DFT results

C5H3I2N in Fmm2, No. 42, +1.5% [100] uniaxial strain | HSE06+D3 | calculated energy band gap 4.18 eV